formula & space group & theory & maximum local spin moment [Bohr magnetons] \\
\hline
Sr4FeMoO8 & Cmmm & PBE+U & 4.280 \\